First-principles data

| Crystal | Space group | Method | Remark | Formation energy [eV/atom] |
|---|---|---|---|---|
| monoclinic NbO₅V | Pm | PBE | doubtful: it includes the strain energy of another functional's geometry | -2.3 |